DFT results

Si(111), with one H on each top Si atom, then modified (H replaced by Br: 0.9 per nm²), recoil ejection of SiBr from the surface, kick along the outward normal to the group SiBr as a whole, which has 3 Si-Si bonds to the surface and whose Si lies 2.26 Å below the highest atom, 1.15 nm² cell at 0 K by r²SCAN molecular dynamics (remark: not checked against measurements) → estimated residual outward kinetic energy of SiBr after escape, for a recoil energy of 19.84 eV 9.51 eV, estimated residual outward kinetic energy of SiBr after escape, for a recoil energy of 22.13 eV 12.73 eV